Within rev-vdW-DF2//r2SCAN+rVV10, MoO2Cl2 adsorbate on a bare m-HfO2(-111) slab (coverage 0.76 per nm², intact) (remark: not checked against measurements) is found to have an adsorption energy, negative when adsorption is favourable of -2.51 eV.
Within rev-vdW-DF2//r2SCAN+rVV10, CH4 on fully dehydroxylated α-quartz SiO2(0001), closed by siloxane bridges (coverage 0.70 per nm², intact) (remark: not checked against measurements) is found to have an adsorption energy, negative when adsorption is favourable of -0.12 eV.
GaMe3 adsorbed on Si(111), with one H on each top Si atom (coverage 0.87 per nm², intact) was studied in r2SCAN+rVV10 (remark: not checked against measurements), where its adsorption energy, negative when adsorption is favourable equals -0.37 eV.
Within r2SCAN+rVV10, HfCp2Cl2 adsorbed on β-Si3N4(0001) with 6.0 NH2 and 6.0 NH per nm² (coverage 0.67 per nm², intact) (remark: not checked against measurements) is found to have an adsorption energy, negative when adsorption is favourable of -0.77 eV.
Within r2SCAN+rVV10, Ta(NtBu)(NEtMe)3 adsorbed on hydroxylated α-Al2O3(0001), with 15.3 bridging OH per nm² (coverage 0.73 per nm², intact) (remark: not checked against measurements) is found to have an adsorption energy, negative when adsorption is favourable of -1.14 eV.
atomic F adsorbed on Ru(0001), with a quarter layer of O in hcp hollows (2×2) (coverage 0.99 per nm²) was studied in RPA@PBEsol//r2SCAN+rVV10 (remark: not checked against measurements), where its adsorption energy, negative when adsorption is favourable equals -3.22 eV.
NH3 on an otherwise clean Mo(110) surface (coverage 0.89 per nm², intact) was studied in rev-vdW-DF2 (remark: the same calculation in r2SCAN+rVV10 missed its lab check), where its adsorption energy, negative when adsorption is favourable equals -1.12 eV.